First-principles data

| compound | symmetry | case | theory | result | measured |
|---|---|---|---|---|---|
| orthorhombic Li2IrPt | Pmm2, #25 | - | r2SCAN+rVV10 | V/N 13 Å³/atom | - |
| tetragonal KAg2P | P4/nmm, #129 | - | r2SCAN+rVV10 | magnetic moment per atom 0.0 μB per atom | - |
| ScNb4C5 | I4/m | - | r²SCAN | magnetic moment per atom 0.0 μB per atom | - |
| hexagonal HfZr | P-6m2, #187 | - | GGA-PBEsol | intrinsic resistivity at 300 K 45 μΩ-cm | - |
| rhombohedral NaZnP | R3m, #160 | - | r2SCAN+rVV10 | formation energy from the elements -0.5 eV/atom | - |
| monoclinic Ti2O2NI | P21/m, #11 | - | optB86b-vdW | V/N 18 Å³/atom | - |
| tetragonal Ni2GaAl2Si | P-4m2, #115 | - | r²SCAN | width of the photon-energy range with indefinite permittivity 0.00 eV; chroma C* 22; L* 67; a* 22; b* color value (+ yellow, − blue) 1; smallest principal plasma frequency ħω_p 6.49 eV | - |
| orthorhombic Zn2NF (zinc nitride fluoride) | Pmc21, #26 | - | r²SCAN | r2SCAN starting-point direct band gap 1.48 eV | - |
| monoclinic LiLa2TaO6 | P21/c, #14 | - | HSE06 | calculated band gap 5.6 eV | - |
| cubic Li6Pt7Al16 | Fm-3m, #225 | wavelength: 633, thickness: 10 | GGA-PBEsol | smallest principal plasma frequency ħω_p 3.81 eV; second-highest principal plasma energy divided by the highest 1; spectral reflectance at 633 nm 45 %; plasmonic quality factor −ε1/ε2 at 633 nm 0.00; L* 71; a* 2 | - |
| tetragonal La2CdO2Se2 | P42/nmc, #137 | - | r²SCAN | calculated band gap 2.6 eV | band gap 3.3 eV (tetragonal, approximate) |
| trigonal NaY2Po3 | P-3m1, #164 | - | GGA-PBEsol | smallest principal value of the phonon-limited resistivity tensor at 300 K 52.31 μΩ-cm; resistivity anisotropy ρ_max/ρ_min 7.37; phonon-limited electrical resistivity at 77 K from the Ziman formula 16.00 μΩ-cm; phonon-limited temperature coefficient of resistivity α (300 K) 0.34 % per K; electron mean free time in the Drude model at 300 K 8.3 fs; Drude plasma frequency ωp from PBEsol 2.84 eV | - |
| tetragonal Na2CaHg | P4mm, #99 | - | r²SCAN | magnetic moment per atom 0.0 μB per atom | - |
| monoclinic LaTiNbO6 | Cm, #8 | - | r²SCAN | density 4.99 g/cc; E_compound − E_competing phases 21 meV atom⁻¹; E_coh per atom 6.94 eV/atom | - |
| sulvanite Cu3NbTe4 | P-43m, #215 | - | DD-r2SCANH with spin-orbit coupling | Eg^dir − Eg (DD-r2SCANH) 0.58 eV | - |
| BaSrAl2Si2 | Pmm2 | - | r²SCAN | V/N 26 Å³/atom | - |
| tungstenite (tungsten(IV) sulfide) | P63/mmc, #194 | - | r2SCAN+D4 | area-normalized exfoliation energy 20.5 meV Å⁻² | - |
| tetragonal PtSeI | P42/mmc, #131 | - | r2SCAN+rVV10 | volume-normalized absorption cross-section of a small spherical particle in water, averaged over λ = 700–1350 nm 1.1 μm² per μm³; volume-normalized absorption cross-section of a small spherical particle in water, averaged over λ = 400–700 nm 24.6 μm² per μm³ | - |
| WC-type molybdenum monophosphide | - | - | GGA-PBEsol | logarithmically averaged phonon energy ħω_log 28.6 meV; λ⟨ω²⟩ 303 meV² | - |
| hexagonal LiSr2Sn3 | P6/mmm, #191 | - | r2SCAN+rVV10 | E_compound − E_competing phases 36 meV atom⁻¹; electronic density of states at the Fermi level N(EF) 0.29 per eV per atom | - |
| trigonal SrLuPt2P2 | P-3m1, #164 | - | r²SCAN | V/N 20 Å³/atom | - |
| tetragonal MgTlSb | P4/nmm, #129 | - | HSE06 | calculated Eg (direct) 1.23 eV | - |
| tetragonal LaNiAsN | P4/nmm, #129 | - | r²SCAN | V/N 18 Å³/atom | - |
| monoclinic indium(II) selenide | - | - | DD-r2SCANH with spin-orbit coupling | Eg^dir − Eg (DD-r2SCANH) 0.31 eV | - |
| TiSiS | P4/nmm | compare: mixture | RPBE against the same mixture | RPBE reaction energy for formation from the competing phases 58 meV atom⁻¹ | - |
| orthorhombic Li2TiWO6 | Pnn2, #34 | - | HSE06 | calculated Eg (direct) 3.66 eV; calculated E_gap with SO coupling 3.65 eV | - |
| tetragonal Pd9HgTlPb | I4mm, #107 | - | r²SCAN | formation energy from the elements -0.2 eV/atom | - |
| anti-Ruddlesden–Popper Ba4As2O | - | - | r2SCAN with independent particles and r2SCAN's gap, at long wavelengths | zero-frequency birefringence at the independent-particle level 0.096; index of refraction n(λ → ∞) at the independent-particle level 2.82 | - |
| monoclinic BiPO4 (bismuth orthophosphate) | P21/m, #11 | - | r2SCAN+rVV10 | formation energy from the elements -2.1 eV/atom | BiPO4 (monoclinic, P21/c): formation enthalpy -1173 kJ/mol |
| rhombohedral Sn2NbS2 | R3m, #160 | - | r²SCAN | magnetic moment per atom 0.0 μB per atom | - |
| rhombohedral GeSb2Se4 | R-3m, #166 | - | r2SCAN+rVV10 | calculated Eg (direct) 0.27 eV | - |
| BaCdO2 | Cmcm | - | r²SCAN | magnetic moment per atom 0.0 μB per atom | - |